Q: What does rSCAN give for BeBrCl (Ima2) (remark: doubtful: it includes the strain energy of another functional's geometry)?
A: The ΔE$_{mix}$ vs. Ibam BeCl$_{2}$ and Ibam BeBr$_{2}$ is 1.955 meV/atom.